DFT results

Within rMS-RPBEl, the monoclinic W3Ag2 (110) surface (C2/m) (8.4 Å film) is found to have a N(E) within ~0.2 eV of EF of 0.905 states/eV per atom.
Within BEEF-vdW, the tetragonal Ti4Co5Ag (110) surface (P4/mmm) (4.2 Å film) is found to have a N(E) within ~0.2 eV of EF of 1.030 states/eV per atom.
orthorhombic BaAsF (Cmcm) was studied in r2SCAN+D3(BJ) (remark: doubtful), where its N(E) within ~0.2 eV of EF equals 0.161 states/eV per atom.
Within N12, the (11-20) surface of TaNbC2 (R3m) (9.3 Å film) is found to have a N(E) within ~0.2 eV of EF of 0.346 states/eV per atom.
Within vdW-DF-cx, a thin (001)-oriented layer of NbV6Mo2 (about 9 Å thick (on the ordered crystal's own axes), with Ti for the outermost V) is found to have a N(E) within ~0.2 eV of EF of 1.236 states/eV per atom.
Within SG4, monoclinic Ta5Pt (C2/m) is found to have a N(E) within ~0.2 eV of EF of 0.664 states/eV per atom.
the tetragonal YTi2Rh2 (100) surface (I4/mmm) (8.4 Å film) was studied in GGA-PBEsol, where its N(E) within ~0.2 eV of EF equals 1.348 states/eV per atom.
the tetragonal VPtGa (110) surface (I4mm) (5.9 Å film) was studied in HSEsol, where its N(E) within ~0.2 eV of EF equals 0.404 states/eV per atom.
Within HSE, BaTiBi3 (P63/mmc) is found to have a N(E) within ~0.2 eV of EF of 0.425 states/eV per atom.
the rhombohedral La2Y3 (10-11) surface (R-3m) (9.3 Å film) was studied in HSE, where its N(E) within ~0.2 eV of EF equals 1.302 states/eV per atom.
Within GGA-PBEsol, the cubic VRuIrGa (110) surface (F-43m) (4.2 Å film) is found to have a N(E) within ~0.2 eV of EF of 0.633 states/eV per atom.
Within HSE, the cubic ZrAu2Al (110) surface (Fm-3m) (9.3 Å film) is found to have a N(E) within ~0.2 eV of EF of 0.490 states/eV per atom.
Within r2SCAN+SOC, the hexagonal Sc4GaC2Sb (11-20) surface (P-6m2) (5.0 Å film) is found to have a N(E) within ~0.2 eV of EF of 0.314 states/eV per atom.
The (11-20) surface of CaScCu2Ge2 (P-3m1) (8.4 Å film) was studied in vdW-DF3-opt1, where its N(E) within ~0.2 eV of EF equals 0.481 states/eV per atom.
Within GGA-PBEsol, the tetragonal Ba2SrIn (100) surface (I-4) (14.1 Å film) is found to have a N(E) within ~0.2 eV of EF of 1.428 states/eV per atom.
A (001) film of TaSn (about 11 Å thick, with Ga for the outermost Sn) was studied in r²SCAN, where its N(E) within ~0.2 eV of EF equals 0.525 states/eV per atom.